DFT results

formula; symmetry; method; theoretical band-gap energy [eV]
In₂Rh₃Y; P3̄m1, no. 164; r2SCAN; 0.00